Computed values

Crystal, Case, Theory, Remark, "Polymorph energy of the bulk from which the slab was cut, measured from the monoclinic (P21/c) bulk [meV per cation]"
unsupported (001) nanosheet comprising 6 cationic layers of orthorhombic Pca21-HfO2, "polar c axis, 2 NH3 adsorbed on each surface per 26 Å² cell, surfaces labeled by the as-cut polarization", r2SCAN on r2SCAN+rVV10 geometries, not checked against measurements, 61.7
unsupported (111) nanosheet comprising 5 cationic layers of orthorhombic Pca21-Hf0.5Zr0.5O2, "Ps along c, interleaved Hf and Zr atomic layers, double-sided H2O adsorption, 4 per side per 45 Å² cell", r2SCAN on r2SCAN+rVV10 geometries, not checked against measurements, 54.6
unsupported (011) nanosheet comprising 7 cationic layers of orthorhombic Pca21-ZrO2, "polar axis ∥ c, adsorbate-free", one-shot HSE06 on r2SCAN+rVV10 orbitals and geometries, not checked against measurements, 62.4